Calculated properties

1. ordered CuS0.5Te0.5 in P-4m2: GGA-PBEsol formation energy -0.14 eV per atom